compound; symmetry; theory; result
Zr2NiSn; P21/m; r²SCAN; average nearest-neighbor distance at the 2-coordinate Sn site 2.622 Å
tetragonal WPtHg; P4/nmm, #129; MACE-MPA-0 (machine-learned potential); volume per atom 17.9 Å³/atom